Computed values

According to r²SCAN, a Zn atom (neighbours O at 1.91 and 1.96 Å; H at 1.55 Å; nearest metal Zn at 3.03 Å; 1.55 Å from the defect) at interstitial H (charge -1; as H on metal; nearest metals Zn at 1.6 Å, Ga at 2.4 Å, Ga at 2.6 Å, Zn at 3.3 Å and Zn at 3.4 Å) in amorphous InGaZnO4 quenched at 270 K/ps (remark: not checked against measurements; a learned potential made the glass; usually not the lowest form at this charge; includes a lasting rearrangement of the glass; without the cell's charged background, about 0.2 eV higher per unit of positive charge; with the core hole its sign may differ) has a Zn 1s binding energy shift in the initial-state approximation, relative to the Zn mean in the pristine film of 0.73 eV and an initial-state Zn 1s core-level binding energy shift relative to the same atom in the defect-free structure of 0.83 eV.